At the r2SCAN ΔSCF level, an In atom (with a share of the trapped electrons; neighbours O at 2.14, 2.16 and 2.19 Å; nearest metal Zn at 2.57 Å; 2.28 Å from the defect) at an O vacancy (charge 0; the missing O was bonded to 1 In, 1 Ga and 2 Zn; nearest metals Zn at 2.1 Å, Ga at 2.2 Å, In at 2.3 Å, Zn at 2.4 Å and Zn at 3.0 Å) in a-InGaZnO4 at a low density of 4.75 g/cm³ (remark: not checked against measurements; a learned potential made the glass) shows a core-level In 3d binding-energy shift (relative to its element's mean in the defect-free film) of -0.60 eV.